PBEsol predicts that a (001)-oriented film of LaAlGe2 (roughly 7 angstroms thick, using the ordered phase's crystallographic axes, outermost aluminum atoms replaced by copper) has an average DOS within approximately ±0.2 eV of the Fermi level of 0.463 states/eV per atom. vdW-DF-C09 gives MgAg8In2(100) in No. 12 (14.3 Å thick) an average DOS within approximately ±0.2 eV of the Fermi level of 0.344 states/eV per atom. r²SCAN+SOC gives IrAl6Si2(10-10) in No. 189 (17.3 Å thick) an average DOS within approximately ±0.2 eV of the Fermi level of 0.196 states/eV per atom. BEEF-vdW gives the (100) surface of Ba3In2Ge2 in Immm (11.2 Å film) an average DOS within approximately ±0.2 eV of the Fermi level of 1.101 states/eV per atom. r2SCAN gives Eu5Pd2(001) in No. 15 (7.6 Å thick) an average DOS within approximately ±0.2 eV of the Fermi level of 0.993 states/eV per atom, a spin polarisation near the Fermi level of 34.30 % and a maximum local spin moment of 7.019 Bohr magnetons. HSE06 gives BaSr4Ca8(100) in No. 12 (18.9 Å thick) an average DOS within approximately ±0.2 eV of the Fermi level of 1.064 states/eV per atom. r2SCAN gives a (100)-oriented film of CrRh8 (roughly 8 Å in thickness, corresponding to a {110} face of the cubic parent) an average DOS within approximately ±0.2 eV of the Fermi level of 1.158 states/eV per atom. HSE06 gives LaCuAlSi2(100) in No. 119 (4.1 Å thick) (remark: doubtful) an average DOS within approximately ±0.2 eV of the Fermi level of 0.588 states/eV per atom. PBEsol predicts that HfFeGe(100) in No. 129 (9.6 Å thick) has an average DOS within approximately ±0.2 eV of the Fermi level of 0.793 states/eV per atom, a spin polarisation near the Fermi level of -15.89 % and a maximum local spin moment of 1.560 Bohr magnetons. GAM predicts that Mg2Sc2Ir4B(101) in No. 139 (9.4 Å thick) has an average DOS within approximately ±0.2 eV of the Fermi level of 0.382 states/eV per atom. HSE06 predicts that a (100) film of ZrPd2Al5 (about 10 Å thick (on the ordered crystal's own axes), with In for the outermost Al) (remark: doubtful) has an average DOS within approximately ±0.2 eV of the Fermi level of 0.314 states/eV per atom. r²SCAN+rVV10 predicts that the (110) surface of TiTaWRu in P4mm (13.3 Å film) has an average DOS within approximately ±0.2 eV of the Fermi level of 0.809 states/eV per atom. HSE06 predicts that Sc3RhGaAl2Sn2(010) in No. 38 (12.0 Å thick) has an average DOS within approximately ±0.2 eV of the Fermi level of 0.315 states/eV per atom. HISS predicts that beta-Nb2C(11-20) (5.4 Å thick) has an average DOS within approximately ±0.2 eV of the Fermi level of 0.475 states/eV per atom. LDA predicts that Ir2Rh in No. 139 has an average DOS within approximately ±0.2 eV of the Fermi level of 0.956 states/eV per atom and a mean carrier speed at the Fermi energy of 6.442 10⁵ m/s. HISS+SOC predicts that Hf2S in No. 164 has an average DOS within approximately ±0.2 eV of the Fermi level of 0.203 states/eV per atom and a mean carrier speed at the Fermi energy of 6.495 10⁵ m/s. PBEsol gives Hf4Rh3Zn in No. 139 an average DOS within approximately ±0.2 eV of the Fermi level of 0.724 states/eV per atom, a modulus of rigidity (Hill average) of 43.85 GPa, an E_Hill of 120.2 GPa, a stiffness matrix element C11 of 230.7 GPa, a stiffness matrix element C12 of 115.2 GPa and a stiffness matrix element C13 of 129.1 GPa. r2SCAN predicts that a (100)-oriented film of Ca4Sb2N (roughly 10 angstroms thick, using the ordered phase's crystallographic axes, outermost calcium atoms replaced by barium) has an average DOS within approximately ±0.2 eV of the Fermi level of 0.788 states/eV per atom. PBEsol gives a (110) film of Zr5In3 (about 8 Å thick ({101} on the underlying tetragonal axes), with Sn for the outermost In) an average DOS within approximately ±0.2 eV of the Fermi level of 1.145 states/eV per atom. PBEsol gives BaAg4Zn4 in No. 87 an average DOS within approximately ±0.2 eV of the Fermi level of 0.395 states/eV per atom. HSE06 predicts that Mg4Pt2PdAg(11-20) in No. 166 (4.5 Å thick) (remark: doubtful) has an average DOS within approximately ±0.2 eV of the Fermi level of 0.302 states/eV per atom. BLYP gives TaCo4Al3 in No. 139 an average DOS within approximately ±0.2 eV of the Fermi level of 0.438 states/eV per atom, a spin polarisation near the Fermi level of 32.40 % and a maximum local spin moment of 0.485 Bohr magnetons. PBEsol gives a sheet of Zr3VS8 in R-3m (1 layer) an average DOS within approximately ±0.2 eV of the Fermi level of 0.397 states/eV per atom, a spin polarisation near the Fermi level of 99.26 % and a maximum local spin moment of 1.007 Bohr magnetons. r2SCAN gives the (110) surface of ScTiCo2 in Fm-3m (6.4 Å film) (remark: doubtful) an average DOS within approximately ±0.2 eV of the Fermi level of 0.819 states/eV per atom, a spin polarisation near the Fermi level of -17.36 % and a maximum local spin moment of 1.134 Bohr magnetons. r²SCAN+D3(BJ)-ATM gives Nb4Ru5Zn(110) in No. 123 (6.7 Å thick) an average DOS within approximately ±0.2 eV of the Fermi level of 0.674 states/eV per atom. HSE06 gives Mg2La2Sb2N(001) in No. 139 (8.0 Å thick) an average DOS within approximately ±0.2 eV of the Fermi level of 0.294 states/eV per atom. r2SCAN gives the (100) surface of NiAg2Zn5 in I4/mmm (4.0 Å film) an average DOS within approximately ±0.2 eV of the Fermi level of 0.384 states/eV per atom. v2-sregTM predicts that Mg4LaIr2(100) in No. 136 (8.4 Å thick) has an average DOS within approximately ±0.2 eV of the Fermi level of 0.381 states/eV per atom. HSE12s predicts that Sc5SiS4(110) in No. 87 (11.6 Å thick) has an average DOS within approximately ±0.2 eV of the Fermi level of 0.437 states/eV per atom. r2SCAN gives BaCo2Si2(100) in No. 139 (7.8 Å thick) an average DOS within approximately ±0.2 eV of the Fermi level of 0.921 states/eV per atom. vdW-DF-cx predicts that a (001)-oriented film of ZrWSi (roughly 8 angstroms thick, using the ordered phase's crystallographic axes, outermost zirconium atoms replaced by hafnium) has an average DOS within approximately ±0.2 eV of the Fermi level of 0.640 states/eV per atom. LDA gives the (100) surface of Fe4Pt2Pd3 in C2/m (8.0 Å film) an average DOS within approximately ±0.2 eV of the Fermi level of 1.147 states/eV per atom, a spin polarisation near the Fermi level of -64.74 % and a maximum local spin moment of 3.058 Bohr magnetons.